Within DSH, monoclinic Zn4SeTe2S in #8 is found to have a theoretical lowest direct bandgap of 2.128 eV.